| compound | symmetry | system | theory | theoretical direct gap Eg^dir [eV] |
|---|---|---|---|---|
| KY(TeO3)2 | Pnma, orthorhombic | with r2SCAN cell and atomic positions | hybrid DFT (HSE06) | 4.23 |
| pyrite-type ruthenium diselenide | - | with r2SCAN cell and atomic positions | hybrid DFT (HSE06) | 1.40 |